4H-silicon carbide, fluorine–phosphorus defect pair (F_C–P_C), 4H polytype, charge +1, spin 1/2, on the quasi-cubic site of C and the quasi-cubic site of C, about C1 symmetry, nucleus: Si with 2 C at 1.86 to 1.89 Å, 1 P at 2.24 Å and 1 Si at 2.48 Å, 3.19 Å from the atom with the most spin; r2SCAN on HSE06 geometries (remark: rough, as it's sensitive to the k-mesh; the isotropic part lacks core polarization); isotropic ²⁹Si hyperfine parameter A_iso: -4.01 MHz; anisotropic HF interaction constant b for ²⁹Si (defined by A∥ = a + 2b): -7.37 MHz
beta-Si3N4 [P63/m], Hf on Si's site next to Hf on Si's site, charge -1, spin 1/2, about C1 symmetry, nucleus: Si with 4 N at 1.68 to 1.75 Å, 3.0 Å from the atom with the most spin; HSE06 hybrid DFT (remark: the isotropic part lacks core polarization); isotropic ²⁹Si hyperfine parameter A_iso: -2.77 MHz; anisotropic HF interaction constant b for ²⁹Si (defined by A∥ = a + 2b): -2.97 MHz
silicon, gold–selenium defect pair (Au_Si–Se_Si), charge 0, spin 1/2, about Cs symmetry, nucleus: Si with 3 Si at 2.32 to 2.36 Å and 1 Au at 2.37 Å, 2.37 Å from the atom with the most spin, mean of 2 alike; r2SCAN on HSE06 geometries (remark: sensitive to the k-mesh; the isotropic part lacks core polarization); isotropic ²⁹Si hyperfine parameter A_iso: -106 MHz; anisotropic HF interaction constant b for ²⁹Si (defined by A∥ = a + 2b): -21.1 MHz